Simulation summary

crystal  case  theory  remark  result
the aqueous cleavage of the Ge-Ge bond of Ge(GeH3)(OH)2-GeH3 (a cluster model of germanium) by HF  3 further explicit waters, etchant at 1 mol/L, associative path  PBE0-D3(BJ)/SMD//B3LYP-D4  this method missed its lab check; ωB97M-V's barriers for Ge and SiGe are far above those from measured etch rates  Gibbs free energy of activation ΔG‡ at 25 °C for the greatest climb from the reactants or any previously reached minimum 127.1 kJ mol⁻¹; log10 of the Eyring rate constant per bond (s⁻¹) at 25 °C and 1 M etchant -9.5
the aqueous cleavage of the Si-C bond of SiF3-CH3 (a cluster model of a low-k organosilicate) by HF  6 further explicit waters, etchant at 1 mol/L, associative path  PBE0-D3(BJ)/SMD//B3LYP-D4  this method missed its lab check  Gibbs free energy of activation ΔG‡ at 25 °C for the greatest climb from the reactants or any previously reached minimum 151.5 kJ mol⁻¹; log10 of the Eyring rate constant per bond (s⁻¹) at 25 °C and 1 M etchant -13.7
aqueous cleavage of the Si-H bond of SiH(SiH3)2-H (a cluster model of silicon) by OH⁻ with N(CH3)4⁺  microsolvated by 3 additional H2O, c(preassociated etchant) = 1 mol/L, associative path  LC-ωPBE-D3(BJ)/SMD//B3LYP-D4  this method missed its lab check; rough, as its top isn't a saddle  Gibbs free energy of activation ΔG‡ at 25 °C for the greatest climb from the reactants or any previously reached minimum 71.9 kJ mol⁻¹; log₁₀(k_TST/s⁻¹) per bond (25 °C, [preassociated etchant] = 1 M) 0.2
the aqueous oxidation of the Si-Ge bond of Si(OSiH3)3-GeH3 (a cluster model of SiGe under its native oxide) by peracetic acid  3 further explicit waters, etchant at 1 mol/L, multistep oxidation  ωB97M-V/C-PCM//B3LYP-D4  this method missed its lab check; ωB97M-V's barriers for Ge and SiGe are far above those from measured etch rates  Gibbs free energy of activation ΔG‡ at 25 °C for the greatest climb from the reactants or any previously reached minimum 100.9 kJ mol⁻¹; log10 of the Eyring rate constant per bond (s⁻¹) at 25 °C and 1 M etchant -4.9
reaction of water with SiF3–CH(SiH3)2 (model compound for SiC or SiCO) that cleaves the Si–C linkage in aqueous solution  3 further explicit waters, in pure water, a second alternative to the lowest path found, associative path  ωB97M-V/C-PCM//B3LYP-D4  this method missed its lab check  Gibbs free energy of activation ΔG‡ at 25 °C for the greatest climb from the reactants or any previously reached minimum 172.2 kJ mol⁻¹
Si-N bond scission by aqueous HCl in Si(NHSiH3)2F-NHSiH3 (a model cluster for Si3N4)  microsolvated by 3 additional H2O, c(preassociated etchant) = 1 mol/L, associative path  PBE0-D3(BJ)/SMD//B3LYP-D4  this method missed its lab check; ωB97M-V's Si-N barriers are far below those from measured etch rates  Δ‡G at 25 °C (greatest increase from the reactants or any preceding local minimum, counting those off the path) 84.2 kJ mol⁻¹; log₁₀(k_TST/s⁻¹) per bond (25 °C, [preassociated etchant] = 1 M) -2.0
Si-N bond scission by aqueous H3PO4 in Si(NHSiH3)2F-NHSiH3 (a model cluster for Si3N4)  3 additional explicit waters, etchant concentration 1 mol/L, associative mechanism, alternative to the lowest-energy path located  r2SCAN-D4/SMD//B3LYP-D4  this method missed its lab check; ωB97M-V's Si-N barriers are far below those from measured etch rates  Gibbs free energy of activation ΔG‡ at 25 °C for the greatest climb from the reactants or any previously reached minimum 46.4 kJ mol⁻¹
Si–H bond scission by OH⁻(aq) in the SiGe model cluster Si(GeH3)2(OH)–H  extra explicit waters: 3, etchant: 1 M, mechanism: associative  r2SCAN-D4/SMD//B3LYP-D4  this method missed its lab check  Gibbs free energy of activation ΔG‡ at 25 °C for the greatest climb from the reactants or any previously reached minimum 58.6 kJ mol⁻¹; log10 of the Eyring rate constant per bond (s⁻¹) at 25 °C and 1 M etchant 2.5